Calculations on a sheet of SiAsS [P-1] (1 layer) with r²SCAN+D3(BJ) yield an E_vac − E_CBM of 3.70 eV.